DFT results

At the r²SCAN level, PtZrHo (space group P-62m) (remark: the crystal is unstable) shows a −ΔE for reaction with Mg(s) of 0.33 eV per Mg atom.
At the vdW-DF-cx level, Mg2YN2 (space group P-3m1) shows a −ΔE for reaction with Mg(s) of 0.00 eV per Mg atom.
At the r²SCAN level, Sc2B2O (space group P63/mmc) shows a −ΔE for reaction with Mg(s) of 0.00 eV per Mg atom and a first-step magnesium uptake by weight of starting material of 0.0 %.
At the r²SCAN level, CsC9 (space group P6/mmm) (remark: the crystal is unstable) shows a −ΔE for reaction with Mg(s) of 0.13 eV per Mg atom.
At the r²SCAN level, RuHf6Sb2 (space group P-62m) (remark: the crystal is unstable) shows a −ΔE for reaction with Mg(s) of 0.43 eV per Mg atom.
At the r²SCAN level, ZrGd3O (space group Pm-3m) (remark: the crystal is unstable) shows a −ΔE for reaction with Mg(s) of 0.45 eV per Mg atom.
At the r²SCAN level, NbZr3N (space group Pm-3m) (remark: the crystal is unstable) shows a −ΔE for reaction with Mg(s) of 0.43 eV per Mg atom.
At the r²SCAN level, Ni2Ta4O (space group Fd-3m) (remark: the crystal is unstable) shows a −ΔE for reaction with Mg(s) of 3.30 eV per Mg atom.
At the r²SCAN level, Al3RuNi2Y3 (space group P-62m) (remark: the crystal is unstable) shows a −ΔE for reaction with Mg(s) of 1.03 eV per Mg atom.
At the r²SCAN level, Sr9In3O2 (space group P-3m1) (remark: the crystal is unstable) shows a −ΔE for reaction with Mg(s) of 0.62 eV per Mg atom.
At the r²SCAN level, AlTi2N (space group R-3m) shows a −ΔE for reaction with Mg(s) of 0.00 eV per Mg atom and a first-step magnesium uptake by weight of starting material of 0.0 %.
At the GGA-PBEsol level, PtNd2Si3 (space group Fmmm) (species: Mg, start: crystal) shows a −ΔE for reaction with Mg(s) of 0.02 eV per Mg atom and a first-step magnesium uptake by weight of starting material of 23.5 %.
At the r²SCAN level, Sc6In2O (space group Fm-3m) (remark: the crystal is unstable) shows a −ΔE for reaction with Mg(s) of 0.06 eV per Mg atom.
At the r²SCAN level, Sc2Mg2Pt (space group I4/mmm) shows a −ΔE for reaction with Mg(s) of 0.00 eV per Mg atom and a first-step magnesium uptake by weight of starting material of 102.0 %.
According to r2SCAN+rVV10, Ta6CN2 (space group P-31c) has a −ΔE for reaction with Mg(s) of 0.00 eV per Mg atom and a first-step magnesium uptake by weight of starting material of 0.0 %.
According to r2SCAN+rVV10, LaBa3N2Br (space group R3m) (remark: the crystal is unstable) has a −ΔE for reaction with Mg(s) of 0.66 eV per Mg atom.
At the r²SCAN level, rubidium graphite (space group Fddd) shows a −ΔE for reaction with Mg(s) of 0.00 eV per Mg atom and a first-step magnesium uptake by weight of starting material of 0.0 %.
According to r²SCAN, Ni2YSi2 (space group Pbcm) (remark: the crystal is unstable) has a −ΔE for reaction with Mg(s) of 0.24 eV per Mg atom.
At the r²SCAN level, CuSc3O (space group Pm-3m) (remark: the crystal is unstable) shows a −ΔE for reaction with Mg(s) of 0.03 eV per Mg atom.
According to r²SCAN, PtHf6Sb2 (space group P-62m) has a −ΔE for reaction with Mg(s) of 0.00 eV per Mg atom and a first-step magnesium uptake by weight of starting material of 0.0 %.
At the r2SCAN+rVV10 level, ReBa3N4Br (space group Pnma) shows a −ΔE for reaction with Mg(s) of 0.52 eV per Mg atom and a first-step magnesium uptake by weight of starting material of 3.3 %.
According to r²SCAN, ScB3 (space group Pmma) (remark: the crystal is unstable) has a −ΔE for reaction with Mg(s) of 2.12 eV per Mg atom.
According to r2SCAN+rVV10, CaY6Te8 (space group Fm-3m) (remark: the crystal is unstable) has a −ΔE for reaction with Mg(s) of 0.15 eV per Mg atom.